Simulation summary

Cr2CoV6O18 [P-1] / r2SCAN / net magnetic moment μ: 0.33 Bohr magnetons per atom
Sn₂Co₂RuMn [P3̄m1], same cell size and shape as MnRuCo₂Ge₂ / PBE / net magnetic moment μ: 0.84 Bohr magnetons per atom
Al₃VO₆ [R3], (0001) plane strained biaxially by -1% / PBE / net magnetic moment μ: 0.20 Bohr magnetons per atom
Cu5Co3 [P-6m2], on the lattice of Cu5Al3 / r2SCAN / net magnetic moment μ: 0.74 Bohr magnetons per atom